Calculated properties

LiPt3Sn2 [P6/mmm] by DFT-r2SCAN => phonon-limited electrical resistivity at room temperature in the lowest-resistivity direction 3.94 uOhm cm, ρ_max/ρ_min over crystal directions 7.00, Ziman resistivity ρ_e-ph at T = 77 K (r²SCAN) 1.86 uOhm cm, r2SCAN phonon-limited TCR at room temperature 0.35 % per K, Drude relaxation time at room temperature (r2SCAN) 16.7 fs, plasma energy ħω_p (r2SCAN) 5.65 eV
KCeNi2P2 [P-3m1] by DFT-PBEsol => phonon-limited electrical resistivity at room temperature in the lowest-resistivity direction 16.69 uOhm cm, ρ_max/ρ_min over crystal directions 78.84, resistivity due to phonon scattering at 77 K, calculated with Ziman's formula 3.59 uOhm cm, temperature coefficient of the phonon-limited resistivity at room temperature 0.38 % per K, Drude transport lifetime τ_tr at room temperature 30.0 fs, unscreened plasma energy ħω_p calculated with the PBEsol functional 2.56 eV
NOSc2 [I41/amd, No. 141] by DFT-PBEsol => phonon-limited electrical resistivity at room temperature in the lowest-resistivity direction 9.86 uOhm cm, ρ_max/ρ_min over crystal directions 1.30, resistivity due to phonon scattering at 77 K, calculated with Ziman's formula 0.32 uOhm cm, temperature coefficient of the phonon-limited resistivity at room temperature 0.50 % per K, Drude transport lifetime τ_tr at room temperature 13.9 fs, unscreened plasma energy ħω_p calculated with the PBEsol functional 5.75 eV
Ag7Mg [P4/mmm, No. 123] by DFT-PBEsol => phonon-limited electrical resistivity at room temperature in the lowest-resistivity direction 2.64 uOhm cm, ρ_max/ρ_min over crystal directions 1.03, 300 K nanowire resistivity for a square cross section 8 nm on a side 12.2 uOhm cm
AgCuPt2 [P-3m1, No. 164] by DFT-PBEsol => phonon-limited electrical resistivity at room temperature in the lowest-resistivity direction 3.80 uOhm cm, ρ_max/ρ_min over crystal directions 1.65, resistivity due to phonon scattering at 77 K, calculated with Ziman's formula 0.76 uOhm cm, temperature coefficient of the phonon-limited resistivity at room temperature 0.35 % per K, Drude transport lifetime τ_tr at room temperature 24.6 fs, unscreened plasma energy ħω_p calculated with the PBEsol functional 6.74 eV
C15 LaRh2 [Fd-3m] by DFT-PBEsol => phonon-limited electrical resistivity at room temperature in the lowest-resistivity direction 27.16 uOhm cm, ρ_max/ρ_min over crystal directions 1.00, 300 K nanowire resistivity for a square cross section 8 nm on a side 51.9 uOhm cm
Ag2MgPd [P4/mmm, No. 123] by DFT-PBEsol => phonon-limited electrical resistivity at room temperature in the lowest-resistivity direction 3.22 uOhm cm, ρ_max/ρ_min over crystal directions 1.79, resistivity due to phonon scattering at 77 K, calculated with Ziman's formula 0.66 uOhm cm, temperature coefficient of the phonon-limited resistivity at room temperature 0.36 % per K, Drude transport lifetime τ_tr at room temperature 37.9 fs, unscreened plasma energy ħω_p calculated with the PBEsol functional 5.85 eV
Nb2Zn3Ga3 [R-3m] by DFT-PBEsol => phonon-limited electrical resistivity at room temperature in the lowest-resistivity direction 13.69 uOhm cm, ρ_max/ρ_min over crystal directions 1.00, resistivity due to phonon scattering at 77 K, calculated with Ziman's formula 1.98 uOhm cm, temperature coefficient of the phonon-limited resistivity at room temperature 0.37 % per K, Drude transport lifetime τ_tr at room temperature 15.3 fs, unscreened plasma energy ħω_p calculated with the PBEsol functional 4.83 eV
Ir2NiZr [P4/mmm, No. 123] by DFT-PBEsol => phonon-limited electrical resistivity at room temperature in the lowest-resistivity direction 11.29 uOhm cm, ρ_max/ρ_min over crystal directions 1.32, resistivity due to phonon scattering at 77 K, calculated with Ziman's formula 1.91 uOhm cm, temperature coefficient of the phonon-limited resistivity at room temperature 0.36 % per K, Drude transport lifetime τ_tr at room temperature 13.6 fs, unscreened plasma energy ħω_p calculated with the PBEsol functional 5.41 eV
CaN2Ta [R-3m, No. 166] by DFT-PBEsol => phonon-limited electrical resistivity at room temperature in the lowest-resistivity direction 34.21 uOhm cm, ρ_max/ρ_min over crystal directions 1.74, resistivity due to phonon scattering at 77 K, calculated with Ziman's formula 5.57 uOhm cm, temperature coefficient of the phonon-limited resistivity at room temperature 0.41 % per K, Drude transport lifetime τ_tr at room temperature 4.1 fs, unscreened plasma energy ħω_p calculated with the PBEsol functional 5.45 eV
AgInLi2 [F-43m, No. 216] by DFT-PBEsol => phonon-limited electrical resistivity at room temperature in the lowest-resistivity direction 7.71 uOhm cm, ρ_max/ρ_min over crystal directions 1.00, resistivity due to phonon scattering at 77 K, calculated with Ziman's formula 1.33 uOhm cm, temperature coefficient of the phonon-limited resistivity at room temperature 0.37 % per K, Drude transport lifetime τ_tr at room temperature 11.5 fs, unscreened plasma energy ħω_p calculated with the PBEsol functional 7.44 eV
Cu4SSe3 [P-43m, No. 215] by DFT-PBEsol => phonon-limited electrical resistivity at room temperature in the lowest-resistivity direction 26.85 uOhm cm, ρ_max/ρ_min over crystal directions 1.00, resistivity due to phonon scattering at 77 K, calculated with Ziman's formula 5.27 uOhm cm, temperature coefficient of the phonon-limited resistivity at room temperature 0.35 % per K, Drude transport lifetime τ_tr at room temperature 7.1 fs, unscreened plasma energy ħω_p calculated with the PBEsol functional 5.07 eV
AsCV2 MAX phase by DFT-PBEsol => phonon-limited electrical resistivity at room temperature in the lowest-resistivity direction 20.93 uOhm cm, ρ_max/ρ_min over crystal directions 1.57, resistivity due to phonon scattering at 77 K, calculated with Ziman's formula 2.01 uOhm cm, temperature coefficient of the phonon-limited resistivity at room temperature 0.43 % per K, Drude transport lifetime τ_tr at room temperature 10.1 fs, unscreened plasma energy ħω_p calculated with the PBEsol functional 4.19 eV
MgB [P63/mmc] by DFT-PBEsol => phonon-limited electrical resistivity at room temperature in the lowest-resistivity direction 5.67 uOhm cm, ρ_max/ρ_min over crystal directions 1.91, 300 K nanowire resistivity for a square cross section 8 nm on a side 19.1 uOhm cm, phonon-limited resistivity–density product at room temperature 15.6 μΩ cm g/cm³
CdPd2PtTl2 [Cmmm, No. 65] by DFT-PBEsol => phonon-limited electrical resistivity at room temperature in the lowest-resistivity direction 5.74 uOhm cm, ρ_max/ρ_min over crystal directions 4.19, 300 K nanowire resistivity for a square cross section 8 nm on a side 13.3 uOhm cm
CaIn2Pd3 [P6mm, No. 183] by DFT-r2SCAN => phonon-limited electrical resistivity at room temperature in the lowest-resistivity direction 3.65 uOhm cm, ρ_max/ρ_min over crystal directions 7.57, Ziman resistivity ρ_e-ph at T = 77 K (r²SCAN) 1.72 uOhm cm, r2SCAN phonon-limited TCR at room temperature 0.35 % per K, Drude relaxation time at room temperature (r2SCAN) 23.3 fs, plasma energy ħω_p (r2SCAN) 4.93 eV